DFT results

GGA-PBEsol gives Bi2CdSr2 (Cmc21) a modulus of rigidity (Hill average) of 16.17 GPa, a VRH-averaged elastic modulus E of 40.92 GPa, a Poisson's ratio (Voigt–Reuss–Hill average) of 0.265, a v_L (polycrystal) of 2.715 km/s, a polycrystalline transverse sound velocity of 1.535 km/s and a θ_D from elastic constants of 156.7 K. MACE-MPA-0 (machine-learned potential) predicts that ScLi2O6Cl (R-3) has a modulus of rigidity (Hill average) of 68.92 GPa, a VRH-averaged elastic modulus E of 172.2 GPa, a second-order elastic constant C11 of 201.5 GPa, a second-order elastic constant C12 of 60.28 GPa, a second-order elastic constant C13 of 70.36 GPa and a second-order elastic constant C33 of 228.4 GPa. r²SCAN gives delafossite silver aluminum oxide (R-3m) (at 3 GPa) a modulus of rigidity (Hill average) of 62.94 GPa, a VRH-averaged elastic modulus E of 169.9 GPa, a second-order elastic constant C11 of 341.7 GPa, a second-order elastic constant C12 of 98.35 GPa and a second-order elastic constant C13 of 76.25 GPa. LDA gives B2NP (P3m1) a modulus of rigidity (Hill average) of 202.6 GPa, a VRH-averaged elastic modulus E of 469.6 GPa, a second-order elastic constant C11 of 489.7 GPa, a second-order elastic constant C12 of 87.77 GPa, a second-order elastic constant C13 of 60.40 GPa and a second-order elastic constant C33 of 682.9 GPa.